Calculated properties

| formula | space group | theory | volume per atom [Å³ per atom] |
|---|---|---|---|
| monoclinic Hf₃Zr₂TaN₆ (hafnium zirconium tantalum nitride) | C2/m, no. 12 | DFT-r2SCAN | 11.6 |
| tetragonal Ba₄SrSn₅O₁₅ (barium strontium tin oxide) | P4/mmm, no. 123 | DFT-r2SCAN | 14.0 |
| orthorhombic CuAu₈Si₂ (copper gold silicide) | Immm, no. 71 | DFT-r2SCAN | 17.5 |
| orthorhombic Ba₂Au₃Zn intermetallic | Fmmm, no. 69 | DFT-r2SCAN | 28.2 |
| monoclinic FeV₂O₆ (iron vanadium oxide) | P2₁/c, no. 14 | r²SCAN+U | 9.9 |
| trigonal Cs₃BaCa₂H₉ (cesium barium calcium hydride) | P3̄m1, no. 164 | DFT-r2SCAN | 21.8 |
| monoclinic Au2 Ca1 Ge1 S2 Se2 | C2, no. 5 | r²SCAN+rVV10 | 24.5 |
| rhombohedral Ba₈RhAg₆ intermetallic | R3̄, no. 148 | DFT-r2SCAN | 39.4 |
| BaSrSi | Pnma | DFT-r2SCAN | 36.3 |
| NpFe4Al8 | I4/mmm | DFT-r2SCAN | 14.7 |
| monoclinic BaSn₂F₁₀ (barium tin fluoride) | C2/c, no. 15 | DFT-r2SCAN | 14.3 |
| tetragonal CsKCaCl₄ (cesium potassium calcium chloride) | I4mm, no. 107 | r²SCAN+rVV10 | 33.1 |
| Hf3Au2In3 | P-62m | DFT-r2SCAN | 20.7 |
| triclinic Hg₂ReO₅ (mercury rhenium oxide) | P1̄, no. 2 | r²SCAN+rVV10 | 17.3 |
| SrCaCuSe3 | Cmcm | r²SCAN+rVV10 | 24.5 |
| rhombohedral Hf₂AuZn₁₆ intermetallic | R3m, no. 160 | DFT-r2SCAN | 14.7 |
| orthorhombic Ba2 Sb1 Se5 Te1 | Cmc2₁, no. 36 | r²SCAN+rVV10 | 31.3 |
| tetragonal F2 O5 Ra3 Sc2 | I4/mmm, no. 139 | DFT-r2SCAN | 16.7 |
| orthorhombic RaDyAgTe₃ (radium dysprosium silver telluride) | Cmcm, no. 63 | r²SCAN+rVV10 | 33.0 |
| cubic Cs₄PbU₃S₁₂ (cesium lead uranium sulfide) | Im3̄m, no. 229 | r²SCAN+rVV10 | 28.9 |
| cubic F12 P4 Pt1 | I4̄3m, no. 217 | r²SCAN+rVV10 | 15.2 |
| monoclinic C₁₄H₁₈BrF₂NO₃ | P2₁, no. 4 | r²SCAN+rVV10 | 9.7 |
| tetragonal CaTiPt₂ intermetallic | P4/mmm, no. 123 | DFT-r2SCAN | 18.4 |
| hexagonal Sc₂Ni₃Si (scandium nickel silicide) | P6₃/mmc, no. 194 | DFT-r2SCAN | 13.6 |